DFT results

When K2Rh2SeS3 [Cm] is calculated with r²SCAN+rVV10 (remark: doubtful: it includes the strain energy of another functional's geometry), the ΔHf is -0.95 eV/atom.
When La2AgPb [Fm-3m, No. 225] is calculated with r2SCAN, the ΔHf is -0.54 eV/atom.